DFT results

bixbyite In2O3 [Ia-3], N_O-Mg_In complex, charge +2, spin 1, on the In site with 6 O at a mean 2.19 Å, about C1 symmetry, nucleus: In with 5 O at 2.10 to 2.17 Å, 3.47 Å from the atom with the most spin; HSE06 (remark: the isotropic part lacks core polarization); ¹¹⁵In HFC tensor principal value closest to zero 1.75 MHz; ¹¹⁵In A-tensor principal component (middle in magnitude) 2.25 MHz; largest-magnitude principal value of the ¹¹⁵In hyperfine tensor 7.84 MHz
wurtzite GaN [P63mc], In on Ga's site next to a vacancy of Ga, charge 0, spin 3/2, about Cs symmetry, nucleus: In with 4 N at 2.06 to 2.15 Å, part of the defect, 3.22 Å from the atom with the most spin; HSE06 (remark: the isotropic part lacks core polarization); ¹¹⁵In HFC tensor principal value closest to zero -23.6 MHz; ¹¹⁵In A-tensor principal component (middle in magnitude) -25.6 MHz; largest-magnitude principal value of the ¹¹⁵In hyperfine tensor -26.2 MHz
InGaZnO4 [P2/m], Zn_Ga-Sn_Ga complex, Ga and Zn ordered in rows, charge +1, spin 1/2, about C1 symmetry, nucleus: In with 6 O at 2.15 to 2.23 Å, 4.64 Å from the atom with the most spin; HSE06 (remark: the isotropic part lacks core polarization); ¹¹⁵In HFC tensor principal value closest to zero -16.8 MHz; ¹¹⁵In A-tensor principal component (middle in magnitude) -18.1 MHz; largest-magnitude principal value of the ¹¹⁵In hyperfine tensor -18.2 MHz